Simulation summary

PET-MAD-S 1.6 (machine-learned potential) run on cotunnite HfO2 [Pnma], -2.4% biaxial strain in the (001) plane finished: energy relative to the unstrained structure = 16.99 meV atom⁻¹, average of the two in-plane principal stresses (tension taken as positive) = -11.80 GPa